Relaxed structures from a DFT study of the C vacancy at the perfect screw dislocation in SiC (F-43m)

They can include metastable forms and reference structures, such as a clean host or a free molecule. Learned potentials proposed many of the starting structures, and made any amorphous part.

The defect in the dipole's cell (C287Si288, charge -2), relaxed in r2SCAN:
575
Lattice="16.3671 -15.1168 1.5399 15.8743 15.1168 -1.5401 0 0 12.3218" pbc="T T T"
Si 23.154 7.869 -0.742
C 10.636 7.197 -0.588
C 21.362 7.27 -0.588
Si 10.642 5.313 -0.529
Si 12.417 7.839 -0.478
C 12.411 9.723 -0.456
Si 19.549 10.421 -0.46
C 14.239 4.706 -0.385
C 19.591 4.747 -0.435
Si 16.017 5.353 -0.377
C 16.001 7.241 -0.413
Si 17.782 7.886 -0.44
C 17.769 9.776 -0.4
Si 14.184 10.369 -0.376
Si 14.273 2.819 -0.272
C 14.163 12.254 -0.268
Si 15.925 12.909 -0.228
C 10.928 -0.391 0.049
Si 31.319 0.305 0.011
C 15.869 14.795 -0.033
Si 4.417 0.366 0.067
Si 23.073 0.455 0.114
C 19.774 -2.816 0.307
Si 10.88 -2.28 0.296
C 4.372 2.246 0.296
Si 27.678 2.788 0.342
Si 21.555 -2.155 0.354
C 9.129 -2.989 0.525
C 25.907 2.143 0.461
Si 6.145 2.866 0.501
Si 9.095 -4.817 0.604
C 6.142 4.75 0.578
C 23.399 -5.349 0.654
Si 24.062 5.355 0.708
C 24.064 7.244 0.749
C 7.284 -5.36 0.844
Si 7.937 5.339 0.808
C 7.941 7.223 0.761
Si 25.188 -4.736 0.889
C 22.259 4.8 0.942
Si 9.737 7.826 0.914
C 25.179 -2.853 0.961
Si 22.269 2.937 1.029
Si 20.466 7.902 0.989
C 20.459 9.797 1.035
Si 5.418 -2.139 1.144
C 8.273 -0.461 1.123
C 9.808 2.143 1.073
C 11.553 4.683 1.058
Si 13.334 5.327 1.127
Si 18.695 5.373 1.113
C 13.32 7.213 1.083
C 18.682 7.265 1.084
Si 15.099 7.86 1.125
Si 11.513 10.343 1.076
C 3.646 -2.801 1.2
Si 26.949 -2.246 1.199
C 20.505 2.246 1.232
Si 11.581 2.796 1.174
C 16.915 4.731 1.174
C 15.085 9.747 1.159
Si 16.86 10.395 1.165
C 15.174 2.191 1.308
Si 16.946 2.842 1.285
C 16.831 12.282 1.279
C 26.9 -0.369 1.491
C 18.756 -0.296 1.545
Si 1.742 0.336 1.547
Si 9.952 0.266 1.462
Si 15.241 0.305 1.512
Si 20.501 0.348 1.47
C 13.482 -0.35 1.557
C 5.315 -0.258 1.576
Si 28.661 0.279 1.558
Si 13.524 -2.236 1.747
C 15.407 -12.923 1.751
Si 17.17 -12.27 1.772
C 17.086 -2.836 1.766
Si 18.857 -2.179 1.78
C 28.608 2.166 1.82
Si 3.471 2.872 1.839
C 17.154 -10.382 1.878
Si 13.573 -9.793 1.92
Si 18.928 -9.736 1.938
Si 15.346 -7.258 1.919
C 15.337 -5.371 1.881
Si 17.114 -4.721 1.878
C 11.758 -2.886 1.852
C 11.796 -10.432 1.991
C 13.568 -7.903 1.957
C 18.925 -7.85 1.964
C 20.706 -5.321 2.009
Si 11.765 -4.771 1.959
C 22.504 -2.791 2.033
Si 8.181 -2.249 2.011
Si 9.983 -7.282 2.127
Si 20.709 -7.208 2.058
C 9.986 -5.401 2.125
Si 22.501 -4.69 2.13
Si 6.996 0.442 2.106
C 7.052 2.304 2.095
Si 24.984 2.821 2.126
C 24.982 4.713 2.179
Si 23.156 7.883 2.34
C 26.108 -5.423 2.446
Si 6.376 -4.696 2.446
C 8.859 4.691 2.422
C 6.384 -2.793 2.54
Si 24.308 -2.243 2.525
Si 23.075 0.498 2.525
Si 8.86 2.802 2.49
Si 21.365 5.399 2.517
C 10.638 7.193 2.5
C 21.362 7.285 2.502
C 23.184 2.363 2.554
Si 10.647 5.311 2.554
Si 12.419 7.834 2.607
Si 17.78 7.883 2.641
C 12.411 9.716 2.633
Si 19.547 10.416 2.621
C 27.878 -2.895 2.723
C 14.235 4.702 2.696
C 19.587 4.759 2.652
Si 16.015 5.35 2.704
C 15.999 7.238 2.667
C 17.767 9.773 2.68
Si 14.183 10.367 2.709
Si 2.721 -2.179 2.806
Si 29.634 -2.237 2.836
C 12.488 2.16 2.781
Si 14.266 2.813 2.811
Si 19.611 2.87 2.766
C 14.16 12.253 2.823
C 17.84 2.223 2.851
Si 15.922 12.908 2.86
C 29.604 -0.352 3.041
Si 12.545 0.279 3.047
C 10.738 -0.375 3.135
C 2.623 -0.295 3.056
C 16.135 -0.323 3.084
C 21.42 -0.257 3.054
Si 17.887 0.335 3.054
Si 26.075 0.269 3.13
Si 31.343 0.305 3.085
Si 4.359 0.356 3.14
C 15.863 14.793 3.063
C 18.074 -12.894 3.29
Si 14.499 -12.302 3.327
C 14.422 -2.865 3.303
Si 16.188 -2.209 3.271
C 14.479 -10.411 3.435
Si 16.252 -9.764 3.428
C 18.015 -5.342 3.444
Si 14.441 -4.751 3.413
C 19.771 -2.804 3.383
Si 10.838 -2.25 3.377
Si 21.548 -2.135 3.438
C 24.389 -0.455 3.425
C 4.369 2.246 3.377
Si 27.698 2.796 3.425
C 19.826 -10.362 3.486
C 16.245 -7.875 3.46
Si 12.67 -7.283 3.515
Si 18.024 -7.228 3.487
C 12.667 -5.398 3.484
Si 19.798 -4.693 3.502
C 25.934 2.15 3.535
Si 10.894 -9.802 3.576
Si 21.606 -9.73 3.623
C 10.891 -7.917 3.622
C 21.606 -7.852 3.63
C 9.047 -2.816 3.601
Si 6.134 2.919 3.591
C 23.403 -5.37 3.73
Si 9.065 -4.741 3.682
C 6.136 4.776 3.666
Si 23.399 -7.25 3.784
Si 24.057 5.345 3.787
C 7.941 7.22 3.841
C 24.062 7.238 3.825
C 7.279 -5.339 3.927
Si 7.94 5.34 3.89
Si 25.215 -4.821 3.957
C 25.247 -2.993 4.011
C 22.259 4.776 4.029
Si 9.736 7.821 4.007
Si 22.282 2.889 4.12
C 11.548 4.673 4.144
Si 20.46 7.904 4.076
C 20.452 9.792 4.12
Si 5.42 -2.16 4.223
C 9.788 2.115 4.176
Si 13.332 5.321 4.211
Si 18.691 5.376 4.2
C 13.32 7.208 4.167
C 18.679 7.266 4.168
Si 15.099 7.857 4.207
C 15.088 9.744 4.241
Si 11.508 10.336 4.167
Si 16.863 10.395 4.246
C 3.646 -2.812 4.279
Si 26.993 -2.282 4.275
C 20.507 2.251 4.314
Si 11.571 2.781 4.265
C 16.913 4.733 4.257
C 15.174 2.192 4.388
Si 16.945 2.845 4.37
C 16.836 12.283 4.36
C 27.04 -0.397 4.545
C 13.482 -0.353 4.61
C 5.256 -0.292 4.634
C 18.788 -0.29 4.628
Si 1.742 0.334 4.644
Si 15.238 0.305 4.582
Si 28.73 0.275 4.633
Si 6.978 0.415 4.622
Si 20.555 0.364 4.561
Si 9.906 0.242 4.721
C 15.412 -12.924 4.829
C 17.086 -2.834 4.847
Si 13.521 -2.239 4.817
Si 17.173 -12.271 4.851
C 11.754 -2.893 4.91
Si 18.857 -2.175 4.862
C 28.622 2.162 4.897
Si 3.469 2.87 4.923
C 17.153 -10.384 4.958
Si 13.576 -9.79 5.003
Si 18.927 -9.74 5.018
C 13.569 -7.901 5.04
C 18.921 -7.856 5.043
Si 15.346 -7.257 5.001
C 15.337 -5.37 4.964
Si 11.764 -4.776 5.027
Si 17.113 -4.72 4.96
C 11.8 -10.428 5.074
Si 20.704 -7.221 5.136
C 20.696 -5.338 5.084
C 22.481 -2.832 5.084
C 24.384 -0.479 5.097
Si 9.982 -7.286 5.189
C 9.983 -5.404 5.173
Si 22.485 -4.718 5.2
C 7.042 2.237 5.153
Si 24.966 2.797 5.195
Si 8.174 -2.3 5.269
C 24.971 4.699 5.255
Si 24.295 -2.31 5.422
Si 23.153 7.872 5.421
C 26.102 -5.429 5.545
Si 6.365 -4.708 5.536
C 8.849 4.688 5.503
C 6.366 -2.819 5.643
C 8.266 -0.47 5.608
C 23.178 2.242 5.608
Si 8.84 2.797 5.57
Si 10.642 5.308 5.638
Si 21.366 5.392 5.594
C 10.636 7.191 5.585
C 21.36 7.278 5.582
C 19.586 4.757 5.735
C 16.001 7.241 5.75
Si 12.419 7.832 5.69
Si 17.781 7.887 5.724
C 12.412 9.714 5.716
Si 19.549 10.422 5.704
C 27.863 -2.905 5.825
C 14.239 4.706 5.779
Si 16.016 5.354 5.787
C 17.769 9.777 5.763
Si 14.184 10.365 5.79
Si 2.727 -2.174 5.888
Si 29.618 -2.242 5.931
C 12.505 2.164 5.864
C 17.843 2.222 5.934
Si 14.272 2.82 5.892
Si 19.618 2.867 5.851
C 14.163 12.249 5.903
Si 15.924 12.906 5.938
Si 26.002 0.232 6.039
C 2.655 -0.289 6.144
C 21.416 -0.3 6.143
Si 12.626 0.279 6.127
Si 17.905 0.334 6.138
Si 23.147 0.412 6.126
C 15.867 14.792 6.138
C 10.928 -0.391 6.211
C 29.575 -0.356 6.155
C 16.134 -0.32 6.168
Si 31.323 0.301 6.185
Si 4.417 0.366 6.231
C 18.07 -12.896 6.374
Si 14.504 -12.301 6.408
C 14.416 -2.86 6.384
Si 16.188 -2.207 6.353
C 14.481 -10.412 6.516
Si 16.252 -9.765 6.509
C 16.244 -7.879 6.54
C 18.01 -5.349 6.524
Si 14.437 -4.748 6.494
C 19.761 -2.823 6.456
Si 10.88 -2.28 6.458
Si 21.537 -2.183 6.515
C 4.371 2.245 6.458
Si 27.678 2.779 6.495
C 19.824 -10.364 6.568
Si 12.665 -7.281 6.597
Si 18.021 -7.234 6.567
C 12.659 -5.392 6.565
Si 19.791 -4.708 6.582
C 25.913 2.123 6.589
Si 10.885 -9.805 6.657
Si 21.603 -9.727 6.713
C 10.881 -7.909 6.702
C 21.602 -7.852 6.714
C 9.129 -2.988 6.686
Si 6.145 2.866 6.663
C 6.141 4.75 6.74
C 23.39 -5.374 6.804
Si 9.095 -4.817 6.765
Si 23.397 -7.25 6.863
Si 24.064 5.344 6.867
C 7.938 7.227 6.923
C 24.064 7.237 6.906
C 7.283 -5.358 7.006
Si 25.176 -4.761 7.024
C 25.156 -2.879 7.045
Si 7.936 5.341 6.971
C 22.27 4.767 7.095
Si 9.728 7.844 7.078
C 9.808 2.145 7.235
Si 22.292 2.885 7.197
C 11.553 4.685 7.224
C 13.321 7.213 7.25
C 18.681 7.267 7.249
Si 20.466 7.903 7.156
C 20.459 9.797 7.199
Si 11.502 10.355 7.237
Si 5.419 -2.138 7.306
C 8.273 -0.46 7.284
Si 11.58 2.797 7.338
C 16.914 4.734 7.338
Si 13.334 5.328 7.292
Si 18.694 5.376 7.28
Si 15.1 7.86 7.289
C 15.087 9.745 7.323
Si 16.861 10.394 7.328
C 3.647 -2.801 7.363
Si 26.918 -2.255 7.351
C 20.518 2.239 7.392
C 16.832 12.281 7.442
C 15.174 2.192 7.471
Si 16.946 2.845 7.451
C 26.804 -0.396 7.628
Si 9.951 0.267 7.624
C 13.483 -0.35 7.721
C 5.316 -0.258 7.738
C 18.812 -0.296 7.72
Si 1.74 0.334 7.713
Si 15.242 0.306 7.679
Si 20.589 0.348 7.665
Si 28.603 0.266 7.72
C 15.403 -12.927 7.915
Si 17.167 -12.274 7.935
C 17.092 -2.835 7.927
Si 13.526 -2.236 7.91
Si 18.869 -2.181 7.946
C 17.149 -10.388 8.04
C 15.337 -5.372 8.043
Si 17.114 -4.722 8.04
C 11.759 -2.887 8.014
C 28.584 2.159 7.985
Si 3.47 2.871 8.001
C 11.792 -10.438 8.15
Si 13.57 -9.797 8.082
Si 18.923 -9.743 8.099
C 13.566 -7.905 8.118
C 18.915 -7.862 8.124
Si 15.344 -7.26 8.08
Si 11.766 -4.772 8.12
C 22.424 -2.885 8.148
Si 20.696 -7.226 8.218
C 20.682 -5.354 8.165
Si 8.181 -2.249 8.172
Si 9.983 -7.286 8.288
C 9.986 -5.404 8.285
Si 22.47 -4.733 8.276
Si 6.997 0.444 8.267
C 7.053 2.307 8.256
Si 24.975 2.804 8.287
C 24.982 4.707 8.332
Si 24.184 -2.222 8.509
Si 23.157 7.875 8.5
C 26.089 -5.392 8.605
Si 6.376 -4.696 8.609
Si 23.506 0.22 8.579
C 8.858 4.698 8.585
C 6.385 -2.793 8.701
C 23.213 2.232 8.669
Si 8.86 2.807 8.652
Si 10.644 5.323 8.716
Si 21.377 5.376 8.673
C 10.633 7.212 8.661
C 21.366 7.27 8.66
C 19.592 4.752 8.811
C 16 7.239 8.829
Si 12.417 7.844 8.768
Si 17.78 7.884 8.804
C 12.406 9.728 8.792
C 17.768 9.773 8.842
Si 19.547 10.416 8.783
C 27.853 -2.885 8.881
C 12.487 2.16 8.942
Si 19.623 2.859 8.923
C 14.235 4.702 8.859
Si 16.015 5.351 8.867
Si 14.181 10.371 8.868
Si 2.722 -2.179 8.968
Si 29.614 -2.236 8.997
C 17.846 2.221 9.009
Si 14.265 2.814 8.972
C 14.155 12.256 8.979
Si 15.919 12.909 9.017
C 29.564 -0.353 9.201
C 2.625 -0.295 9.219
C 16.148 -0.322 9.243
C 21.598 -0.289 9.212
Si 12.543 0.279 9.208
Si 17.91 0.332 9.214
Si 31.319 0.303 9.246
C 15.856 14.795 9.217
C 10.737 -0.375 9.296
Si 4.36 0.357 9.302
Si 25.854 0.356 9.302
Si 16.195 -2.208 9.433
C 18.071 -12.896 9.453
Si 14.483 -12.309 9.49
C 14.427 -2.865 9.464
C 19.779 -2.812 9.544
Si 10.838 -2.251 9.538
C 4.37 2.248 9.539
C 14.474 -10.416 9.596
C 19.826 -10.363 9.647
Si 16.248 -9.768 9.589
C 16.242 -7.878 9.621
Si 18.022 -7.232 9.648
C 12.668 -5.398 9.645
C 18.014 -5.345 9.606
Si 14.443 -4.75 9.575
Si 21.573 -2.16 9.595
Si 27.681 2.81 9.601
Si 10.892 -9.805 9.737
Si 12.669 -7.284 9.677
Si 19.798 -4.7 9.662
C 25.921 2.227 9.744
Si 21.606 -9.728 9.785
C 10.89 -7.919 9.782
C 21.605 -7.85 9.791
Si 9.065 -4.743 9.842
C 9.047 -2.817 9.762
Si 6.135 2.923 9.753
C 6.138 4.782 9.828
Si 23.398 -7.237 9.946
C 23.391 -5.357 9.886
Si 24.061 5.335 9.947
C 7.94 7.237 10.003
C 24.063 7.232 9.984
C 7.279 -5.344 10.087
Si 25.181 -4.734 10.096
C 25.179 -2.87 10.128
Si 7.941 5.352 10.052
Si 22.303 2.819 10.247
C 22.275 4.734 10.174
Si 9.728 7.857 10.161
Si 20.463 7.898 10.232
C 9.789 2.117 10.337
C 11.547 4.676 10.301
C 13.319 7.212 10.325
C 18.68 7.262 10.327
C 20.453 9.788 10.279
Si 11.5 10.365 10.318
C 3.647 -2.812 10.441
Si 5.421 -2.16 10.384
Si 26.941 -2.228 10.411
Si 11.571 2.783 10.424
C 16.914 4.732 10.416
Si 13.331 5.324 10.37
Si 18.694 5.372 10.356
Si 15.099 7.86 10.367
C 15.087 9.747 10.399
Si 16.863 10.396 10.406
C 15.174 2.191 10.546
C 20.517 2.224 10.459
Si 16.946 2.843 10.525
C 16.835 12.284 10.517
C 26.935 -0.353 10.684
Si 15.238 0.303 10.735
Si 20.622 0.339 10.685
C 13.481 -0.354 10.767
C 5.258 -0.292 10.794
C 18.82 -0.294 10.774
Si 1.738 0.336 10.801
Si 28.666 0.285 10.777
Si 6.979 0.416 10.783
Si 9.905 0.242 10.881
C 15.401 -12.926 10.991
Si 17.166 -12.273 11.012
C 17.095 -2.833 11.01
Si 13.521 -2.239 10.976
Si 18.872 -2.175 11.021
C 17.152 -10.385 11.119
C 15.339 -5.368 11.126
Si 17.117 -4.719 11.121
C 11.754 -2.893 11.07
C 28.612 2.17 11.064
Si 3.469 2.872 11.084
C 11.804 -10.415 11.234
Si 13.575 -9.786 11.163
Si 18.927 -9.738 11.179
C 13.571 -7.897 11.202
C 18.923 -7.853 11.204
Si 15.347 -7.255 11.163
C 20.702 -5.331 11.248
Si 11.763 -4.777 11.188
Si 9.981 -7.289 11.35
Si 20.707 -7.214 11.297
C 9.983 -5.405 11.334
C 22.491 -2.817 11.254
C 7.043 2.238 11.314
Si 22.493 -4.697 11.366
Si 8.174 -2.301 11.429
Si 24.959 2.806 11.377
C 24.967 4.708 11.429
Si 24.286 -2.209 11.621
C 26.086 -5.373 11.695
Si 6.366 -4.711 11.696
Si 8.841 2.799 11.73
C 8.85 4.691 11.662
Si 21.373 5.381 11.738
C 6.366 -2.821 11.803
C 8.266 -0.47 11.768
C 24.423 -0.434 11.76
C 23.158 2.261 11.807
C 27.848 -2.87 11.965
Si 2.727 -2.173 12.046
C 12.505 2.163 12.022
Si 19.621 2.854 11.994
Si 29.613 -2.23 12.079
C 17.843 2.218 12.086
C 2.655 -0.289 12.301
C 16.129 -0.322 12.316
C 21.38 -0.307 12.302
C 29.563 -0.347 12.292
Si 12.626 0.278 12.284
Si 17.899 0.331 12.273
Si 26 0.254 12.286
C 18.07 -12.894 12.532
C 14.415 -2.86 12.543
Si 16.186 -2.207 12.51
Si 14.497 -12.299 12.57
C 14.48 -10.409 12.676
C 19.826 -10.36 12.728
Si 16.253 -9.763 12.669
C 16.247 -7.876 12.701
Si 18.025 -7.229 12.728
C 12.659 -5.391 12.726
C 18.017 -5.345 12.687
Si 14.437 -4.748 12.655
Si 19.799 -4.697 12.744
Si 10.883 -9.802 12.819
Si 12.665 -7.279 12.757
Si 21.606 -9.72 12.875
C 10.881 -7.906 12.864
C 21.607 -7.841 12.876
Si 23.401 -7.233 13.029
